## Na6S2O8FCl [Fm-3m], neutral Cl-on-S antisite, 36-atom cell
PBEsol results
total magnetic moment per cell: 1 μB
maximum spin magnetic moment on a single atom: 0.164 μB

## Rb2Cs2PCl [R-3m], Se substituting for Cl, 1 in 4
PBE+D4 results
remark: doubtful
total magnetic moment per cell: 0.000 μB
maximum spin magnetic moment on a single atom: 0.000 μB

## tetragonal ScGa₂AlN₄ (scandium gallium aluminum nitride) [P-42m], lead-on-gallium substitution (Pb_Ga), 1 out of 8
SCAN results
total magnetic moment per cell: 0.926 μB
maximum spin magnetic moment on a single atom: 0.145 μB

## trigonal CdZnO₂ (cadmium zinc oxide) [P3m1], neutral vacancy on the zinc sublattice (V_Zn) (site 3 of 3), cell size N_atoms = 36
PBE results
remark: doubtful: the moment doesn't fit the electron count, so bands are partly filled on this k-mesh
total magnetic moment per cell: 1.244 μB
maximum spin magnetic moment on a single atom: 0.187 μB

## hexagonal La₂O₃ (lanthanum(III) oxide) [P6/mmm], neutral vacancy on the oxygen sublattice (V_O), biaxial ε_∥ = +2% on (0001), 30 atoms/cell
PBEsol results
remark: doubtful: the moment doesn't fit the electron count, so bands are partly filled on this k-mesh
total magnetic moment per cell: 0.877 μB
maximum spin magnetic moment on a single atom: 0.060 μB

## SiGe [P1], neutral Si vacancy (site 4 of 4), 32-atom cell
PBEsol results
total magnetic moment per cell: 0.097 μB
maximum spin magnetic moment on a single atom: 0.005 μB

## trigonal Hf₂TiS₃Se₃ [P3m1], arsenic-on-sulfur substitution (As_S) (site 3 of 3), dopant: As, 16.7%
LDA results
remark: doubtful
total magnetic moment per cell: 0.132 μB
maximum spin magnetic moment on a single atom: 0.035 μB

## α-Si3N4 [P31c], neutral Si vacancy (site 2 of 2), 28-atom cell
PBE results
total magnetic moment per cell: 4 μB